compound, space group, case, functional, remark, result
ScPbIO6, P312, "neutral Cu interstitial, 27-atom cell, from the pure elements", SOGGA, doubtful: it includes the strain energy of another functional's geometry, defect formation enthalpy ΔHf 1.1 eV
A15 V₃Au, -, "point defect Lu_Au, doped with 12.5% lutetium", r2SCAN, -, electronic DOS in a window of about ±0.4 eV centered on the Fermi energy 1.286 states/eV per atom
gamma-TiCu, -, "point defect Li_Cu, doped with 5% lithium", HSEsol, -, electronic DOS in a window of about ±0.4 eV centered on the Fermi energy 0.428 states/eV per atom
AlB2-type YB₂, -, "point defect Re_Y, sublattice concentration 1/18", SevenNet-0 (machine-learned potential), -, substitutional energy 1.4 eV
trigonal Ba3 Cu2 O9 Ru1, "P3̄m1, trigonal", -, HSE06, -, electronic DOS in a window of about ±0.4 eV centered on the Fermi energy 0.238 states/eV per atom; spin polarisation near the Fermi level 63.62 %; largest atomic spin magnetic moment 1.044 Bohr magnetons
rhombohedral F6 Mg1 Pb1(112̄0) surface, "R3̄, rhombohedral", 13.3 Å thin film, vdW-DF3-opt2, -, EA 6.8 eV
triclinic C1 Si6 Sn1, "P1, triclinic", "neutral point defect Si_C, 32-atom supercell, referenced to the pure elements", optPBE-vdW, -, defect formation enthalpy ΔHf -0.8 eV
trigonal In1 Sb2 Zn2(112̄0) surface, "P3̄m1, trigonal", 8.6 Å thin film, r2SCAN, -, mean nearest-neighbour distance 2.738 Å; film thickness measured between the outermost atomic centers 7.312 Å; shortest interatomic distance d_min 2.581 Å
rhombohedral graphite (C), -, "point defect Li_C, sublattice concentration 1/50", rMS-RPBEl, doubtful: it includes the strain energy of another functional's geometry, substitutional energy 6.6 eV
tetragonal Cu1 La3, "P4/mmm, tetragonal", "point defect Gd_La (12-fold site), sublattice concentration 1/24", r2SCAN, -, electronic DOS in a window of about ±0.4 eV centered on the Fermi energy 1.234 states/eV per atom; spin polarisation near the Fermi level 0.18 %; total magnetic moment per cell 8.955 Bohr magnetons; largest atomic spin magnetic moment 8.197 Bohr magnetons
tetragonal Ge3 Sr1, "I4/mmm, tetragonal", "point defect Ga_Ge (site 2 of 2), sublattice concentration 1/24", PET-OMAD-S (machine-learned potential), -, substitutional energy 0.0 eV
hexagonal Co2 Ir1 Ni1(112̄0) surface, "P6̄m2, hexagonal", 3.9 Å thin film, PET-OMat-S (machine-learned potential), -, surface formation energy 2.5 J m⁻²
monoclinic N2 V1 Zr2(110) surface, "C2/m, monoclinic", 16.4 Å thin film, r2SCAN+SOC, -, E_vac − EF 2.9 eV
HfCoSi, P4/nmm, "Ni substituting for Co, 1 in 8", PET-OMat-S (machine-learned potential), -, substitutional energy 0.1 eV
Ni2CuSn4, R-3m, "(10-11) surface, 3.6 Å film", HSE06, -, electronic DOS in a window of about ±0.2 eV centered on the Fermi energy 0.461 states/eV per atom
Na4OI2, I4/mmm, -, HISS, -, theoretical E_gap 4.3 eV